tetragonal Rb2VF4 (space group I4/mmm, No. 139), -0.5% biaxial strain in the (001) plane
functional: DFT-HSE06
mean atomic volume: 17.4 A^3/atom

Pb4CdSTe4 (space group R-3m), +0.8% biaxial strain in the (0001) plane
functional: DFT-PBEsol
E_strained − E_unstrained: 0.785 meV atom⁻¹
average of the two in-plane principal stresses (tension taken as positive): 0.514 GPa

monoclinic La3N2Se (space group C2/m, No. 12)
functional: DFT-r2SCAN
lattice parameter a: 6.683 angstrom
unit-cell edge length b: 3.855 angstrom
lattice parameter c: 10.01 angstrom
density ρ: 6.742 g/cm³
mean nearest-neighbor separation: 2.686 angstrom
avg. distance from Se to its 6 NNs: 3.069 angstrom

tetragonal CaCu2SiS4 (space group I-42m, No. 121)
functional: SevenNet-0 (machine-learned potential)
formation energy: -0.86 eV per atom

alpha′-Ag3In (space group Pm-3m), +3.38% shear strain between [001] and [110]
functional: PET-MAD-S 1.6 (machine-learned potential)
E_strained − E_unstrained: 2.109 meV atom⁻¹
shear stress: 1.070 GPa

cubic Cu2P (space group Fm-3m, No. 225)
functional: DFT-HSE06
remark: without LO-TO splitting
highest phonon wavenumber at q = 0 (without LO–TO splitting): 275 cm-1

monoclinic LaLu2Y3Bi6 (space group C2/m, No. 12)
functional: DFT-HSE06
formation energy: -1.10 eV per atom

trigonal Tl2ZrF6 (space group P-3m1, No. 164), at 7.5 GPa
functional: DFT-r2SCAN
static dielectric constant: 15.6

rock-salt RbH (space group Fm-3m)
functional: PET-OMAD-S (machine-learned potential)
isotropic shear modulus μ (Hill approximation): 9.05 GPa
Hill-averaged Young's modulus: 22.69 GPa
elastic modulus C11: 30.85 GPa
elastic modulus C12: 7.51 GPa
elastic modulus C44: 7.63 GPa
highest phonon frequency at q = 0 for the cell used in the calculation: 697.1 cm-1

triclinic Ag2ZnSiSeS3 (space group P1, No. 1)
functional: DFT-PBEsol
mean atomic volume: 20.9 A^3/atom

Mg2SiSe4 (space group Fd-3m), at 1.5 GPa
functional: PBEsol+U
mean atomic volume: 21.5 A^3/atom

orthorhombic Ag2HgSnS2Se2 (space group Fmm2, No. 42), +2.4% biaxial strain in the (001) plane
functional: DFT (LDA)
mean atomic volume: 25.1 A^3/atom

tetragonal Sr2MgLi (space group P4mm, No. 99)
functional: PET-OMAD-S (machine-learned potential)
softest optical mode frequency at q = 0 (negative if unstable): 58.28 cm-1

tetragonal Ti2NiPt (space group P4mm, No. 99)
functional: DFT-HSE06
electronic DOS in a window of about ±0.2 eV centered on the Fermi energy: 0.850 states/eV per atom
average Fermi velocity: 3.245 10⁵ m/s

trigonal FrRbAg2Te2 (space group P-3m1, No. 164), on the lattice of FrKAg2Te2
functional: LDA+SOC
remark: doubtful: the gap is so narrow that the bands may be crossed or inverted
computed lowest direct band-gap energy E_dir: 0.121 eV

monoclinic Li5CuO4 (space group C2/m, No. 12)
functional: DFT-HSE06
computed lowest direct band-gap energy E_dir: 3.112 eV

trigonal TiMnTe4 (space group P-3m1, No. 164), at 1 GPa
functional: rVV10
magnetic moment: 0.46 μB/atom

tetragonal Mg3BN3 (space group P4/mmm, No. 123), -2.4% uniaxial strain along [110]
functional: M06
computed energy band gap: 2.50 eV

Co4AlIn2Ge (space group Pmmm)
functional: DFT-r2SCAN
mean atomic volume: 13.4 A^3/atom

cubic Sr3AlO (space group Pm-3m, No. 221)
functional: DFT-r2SCAN
B0: 43 GPa

NiAl3 (space group C2/m), +1% uniaxial strain along [100]
functional: MEAM (force field)
E_strained − E_unstrained: 3.716 meV atom⁻¹
uniaxial stress (tension positive): 0.687 GPa

tetragonal Y2SiTe (space group P4/mmm, No. 123)
functional: PET-OMAD-S (machine-learned potential)
elastic modulus C44: 24.67 GPa
Voigt-Reuss-Hill Poisson ratio ν_VRH: 0.256
polycrystalline P-wave velocity: 4.673 km/s
aggregate shear-wave velocity VS: 2.675 km/s
ΘD (elastic): 298.5 K

hexagonal Tm2In (space group P6_3/mmc, No. 194), at 3 GPa
functional: HISS
remark: doubtful: the cells may be in different spin or electronic states, so their differences needn't come from the stated change
electronic DOS in a window of about ±0.2 eV centered on the Fermi energy: 0.541 states/eV per atom
spin polarization near the Fermi level: -34.69 %
maximum site-projected spin moment: 1.141 μB

rhombohedral Co3Ge2 (space group R-3m, No. 166)
functional: DFT-r2SCAN
softest optical mode frequency at q = 0 (negative if unstable): 104.9 cm-1

Ba3Al2MoO9 (space group P-3m1)
functional: DFT-PBEsol
softest optical mode frequency at q = 0 (negative if unstable): 109.3 cm-1

trigonal K2AlF6 (space group P-3m1, No. 164)
functional: DFT-PBEsol
B0: 29 GPa

rhombohedral ordered Mg0.25Cd0.75S0.25Se0.75 (space group R3m, No. 160)
functional: DFT-HSE06
remark: without LO-TO splitting
highest phonon wavenumber at q = 0 (without LO–TO splitting): 307 cm-1

rhombohedral ordered Ge0.5Si5.5C (space group R3m, No. 160), -2.4% uniaxial strain along [0001]
functional: SevenNet-0 (machine-learned potential)
remark: without LO-TO splitting
highest phonon wavenumber at q = 0 (without LO–TO splitting): 687 cm-1

tetragonal Cu3Sb (space group I4/mmm, No. 139)
functional: DFT-HSE06
formation energy: 0.02 eV per atom
experiment: Cu3Sb (phase not stated): formation enthalpy = -2.5 kcal/mol (298 K)

triclinic InS3 (space group P1, No. 1)
functional: optB86b-vdW
electron effective mass: 0.40 m₀

tetragonal Na2TeO4 (space group I4/mmm, No. 139)
functional: DFT-PBEsol
remark: doubtful: two programs disagree under PBEsol
computed energy band gap: 1.00 eV

hexagonal Ni3In2Sn (space group P6/mmm, No. 191)
functional: AM05
electronic DOS in a window of about ±0.2 eV centered on the Fermi energy: 0.553 states/eV per atom